Computed values

r2SCAN+rVV10 predicts that B2H6 adsorbed on the hydrogen-terminated Si0.5Ge0.5(100) surface with a (2×1) dimer reconstruction and a single H on each dimer atom (undissociated, 0.82 molecules/nm²) (remark: not checked against measurements; one random arrangement of the alloy) has an energy of adsorption, negative when adsorption is favorable of -0.20 eV.
B2GP-PLYP-D3(BJ)//ωB97X-D3(BJ) gives gaseous IrCp(CO)(OH2) (name: aqua(carbonyl)(cyclopentadienyl)iridium) (remark: not checked against measurements) a first vertical ionization energy of 6.49 eV, an adiabatic ionization potential of 6.33 eV, a vertical EA of 0.11 eV, an adiabatic electron affinity for forming the anion as weakly bound fragments of 1.35 eV and a VDE of the anion (dissociated into weakly bound fragments) of 2.37 eV.